First-principles data

| compound | symmetry | case | method | binding energy of one added He atom [eV] | volume that one added He atom takes up [Å³] | change of the cell's net moment with one He atom added [μB] |
|---|---|---|---|---|---|---|
| hexagonal Y3Nb2Si3 (yttrium niobium silicide) | P6_3/mcm | point defect He_i | r2SCAN | -1.34 | 5.3 | -0.54 |